Within r²SCAN+rVV10, the (01-12) surface of MgPt3 (R-3m) (remark: perhaps lowered by a distortion) is found to have a surface energy of 1.5 J/m².
Within DFT (r2SCAN), a (10-4)-oriented surface of TiSc2O5 (No. 14) is found to have a surface energy of 1.1 J/m².
Within DFT (LDA), the (001) surface of CoTe (P4/nmm) (no spin) is found to have a surface energy of 0.2 J/m².
The (13-1) surface of Zn2SbN3 (Cc) was studied in r²SCAN+rVV10 (remark: may be polar), where its surface energy equals 1.7 J/m².
A (170)-oriented surface of BiTe3 (No. 63) was studied in r²SCAN+D4 (remark: perhaps lowered by a distortion), where its surface energy equals 0.2 J/m².
A (111)-oriented surface of CdBa2SeO6 (No. 225) was studied in DFT (r2SCAN), where its surface energy equals 1.1 J/m².
Within DFT (r2SCAN), the (011) surface of La2Mo2O9 (P1) is found to have a surface energy of 0.6 J/m².
The (001) surface of MgZnSe2 (P-4m2) was studied in DFT (r2SCAN), where its surface energy equals 0.5 J/m².
Within DFT (r2SCAN), a (113)-oriented surface of AlNi5P (No. 123) (non-spin-polarized) is found to have a surface energy of 2.3 J/m².
A (013)-oriented surface of Mg5Y (No. 11) was studied in DFT (r2SCAN), where its surface energy equals 0.9 J/m².
A (20-3)-oriented surface of Al3W (No. 12) was studied in DFT (r2SCAN), where its surface energy equals 2.0 J/m².
Within DFT (r2SCAN), a (11-21)-oriented surface of Be3ZnKAsTe3 (No. 156) is found to have a surface energy of 0.4 J/m².